DFT results

1. 5-layer MoSe2 stack with stacking sequence AbA CaC BcB CaC AbA from bottom to top, bottom-up stacking notation, uppercase anions: r2SCAN+rVV10 (remark: not checked against measurements) conduction band minimum relative to the vacuum above (at 0.56 of the way from Γ to K) -4.192 eV, share of the conduction band minimum on layer 1 from the bottom 6 %, share of the conduction band minimum on layer 2 from the bottom 23 %, share of the conduction band minimum on layer 3 from the bottom 42 %, share of the conduction band minimum on layer 4 from the bottom 23 %, share of the conduction band minimum on layer 5 from the bottom 6 %